First-principles data

crystal; symmetry; method; remark; formation energy [eV per atom]; observed
Zn3Au2Ni; P4/mmm; r2SCAN+rVV10; -; -0.22; -
CdCaPH; R-3m; PBEsol; -; -0.61; -
ZnCu2SiSe2Te2; C2; mBEEF; doubtful: it includes the strain energy of another functional's geometry; -0.31; -
Cs2AsF5; I4mm; PBEsol; -; -2.51; -
Bi3AsTe6; R3m; r2SCAN+D3(BJ); -; -0.18; -
Cu2Ge; Fm-3m; RPA@r2SCAN; -; 0.17; -
HfV2Al2In2; Imm2; LAK; doubtful: it includes the strain energy of another functional's geometry; -0.08; -
WP4; C2/m; HSE06; doubtful: it includes the strain energy of another functional's geometry; -0.22; -
CuInBi; P63mc; MS2; doubtful: it includes the strain energy of another functional's geometry; 0.11; -
Ti3Sr2BaO9; P4/mmm; MACE-MPA-0+D3(BJ) (machine-learned potential); -; -3.36; -
Bi4SeTe5; C2/m; rVV10; -; -0.25; -
ZrSiO4; P63mc; optPBE-vdW; -; -3.14; ZrSiO4 (zircon, I41/amd): formation enthalpy = -2033.4 kJ/mol
ScGa2N3; Cmc21; PBEsol; -; -0.94; -
PdTiZr; Cmcm; optB88-vdW; -; -0.46; -
Sr3Mg3As4P2; P-62m; LDA; doubtful: it includes the strain energy of another functional's geometry; -0.80; -
Bi2SnAu3; I4/mmm; r2SCAN+SOC; -; 0.03; -